Tb5GeTe4 (C2/m) by r2SCAN+rVV10 -> formation energy -1.56 eV/atom